Computed values

According to r²SCAN+rVV10, the reaction O-H* + Co(acac)2 → O-Co(acac)* + Hacac (first ligand exchange) on hydroxylated α-cristobalite SiO₂(101) with 4.9 single silanols per nm² (1.63 nm² cell) (remark: this method missed its lab check on barriers) has an E_a (relative to the adsorbed state) of 0.42 eV, a ΔE‡_rev (adsorbed products) of 0.00 eV and an overall energy barrier including desorption (largest rise from any state to a later one) of 1.59 eV.
According to HSE06-D3(BJ)//r²SCAN+rVV10, the etch step H2O2(g) → H2O (near the surface, with no covalent bond to it) + O (on the site's own Si and its neighbour Si), with the surface's Si-Si (the named bond) parted (the first reaction of H2O2 near the Si-Si chain bond of (*Si)(*SiH)Si(OH)2; once the site has reacted with 1 H2O) on H-terminated Si(110) (one H per surface Si atom) (1.25 nm² cell) (remark: r2SCAN+rVV10 missed its lab check on barriers; another bond may react more easily) has a forward barrier from the adsorbed state of 1.07 eV, a barrier height relative to the separated reactants of 0.53 eV and a reverse barrier height of 5.95 eV.